Calculations on the dissociation of adsorbed (CH3)3CN into adsorbed CH3C(CH2)(CH3)N and H on Cl-precovered Mo(110) (7.1 Cl atoms per nm²) (slab area 1.12 × 10⁻¹⁴ cm² per cell) with RPBE//rev-vdW-DF2 (remark: the layer rearranges into a higher form than its reference, and a lower one may exist) yield an E_a from the adsorbed reactant of 1.11 eV, an E_TS − E(separately adsorbed products) of 0.42 eV and a transition-state destabilization relative to the clean surface, both energies referenced to the gas (positive = less stable) of 2.02 eV.